hexagonal Ni<sub>5</sub>Pt (P-62m) by r²SCAN with spin–orbit coupling -> anisotropy constant K -9.41 MJ/m³, E<sub>MAE</sub> -0.81 meV per magnetic atom